Simulation summary

## the reaction MoO2(CH3C(O)CHC(CH2)O)(acac)* → MoO2(acac)* + CH3C(O)CHC(CH2)O* on Mo(111), acac: acetylacetonate
rev-vdW-DF2 results
Mo-O bond length in the transition state (breaking bond): 3.24 Å
abs(ν_imag) at the TS, rigid slab: 123 1/cm
q_Bader(ads) at the TS: -4.28 e
ZPE(TS) − ZPE(reactant state): -0.06 eV